Nb₅Se₂ (001) (No. 139), Se termination above Nb
functional: r2SCAN+rVV10
surface energy: 0.27 J/m2